Calculated properties

HSE06 at r2SCAN's lattice gives F on N's site next to Fe on Ga's site in wurtzite GaN (P63mc) (charge +1, Cs symmetry) an interatomic distance d_F–Ga from the defect F, averaged over 3 adjacent Ga atoms of 2.102 Å.